Task: estimate the r2SCAN result for a Zn atom (bonded to 5 O; to 4 O without the defect; 2.35 Å from the defect) at interstitial H (charge -1; as a hydroxyl; nearest metals Zn at 2.4 Å, Zn at 2.4 Å, Zn at 2.4 Å, Ga at 2.6 Å and In at 2.7 Å) in amorphous In-Ga-Zn oxide (In:Ga:Zn = 1:3:2) (remark: not checked against measurements; a learned potential made the glass; metals trap two of the electrons, and in HSE06 such forms are almost never as stable as charge +1; includes a lasting rearrangement of the glass; without the cell's charged background, about 0.2 eV higher per unit of positive charge; with the core hole its sign may differ).
Answer: initial-state Zn 1s binding-energy shift (relative to its element's mean in the defect-free film) 0.00 eV and initial-state Zn 1s binding-energy shift (relative to the same atom without the defect) -0.03 eV

Task: estimate the RPBE on rescaled rev-vdW-DF2 geometries result for a substitutional As impurity at a lattice site 4.4 Å beneath the (10-11) surface of Ru (remark: the same calculation in rev-vdW-DF2 missed its lab check on pure metals).
Answer: substitution energy (As taken from gaseous AsH3 minus 3/2 H2, Ru returned to solid Ru) 0.43 eV